DFT results

wurtzite gallium nitride, N–Fe complex ($\mathrm{N_{i}}$–$\mathrm{Fe_{Ga}}$), net charge +2, spin quantum number 2, approx. C1 local symmetry; HSE06 (remark: may be spin-contaminated); sum of Fe atomic spin populations 3.81 electrons; sum of Ga atomic spin populations 0.06 electrons; sum of N atomic spin populations 0.14 electrons
monoclinic zirconia, Fe on the Zr site, net charge -2, spin quantum number 2, approx. C1 local symmetry; HSE06; sum of Fe atomic spin populations 3.74 electrons; sum of O atomic spin populations 0.23 electrons; sum of Zr atomic spin populations 0.02 electrons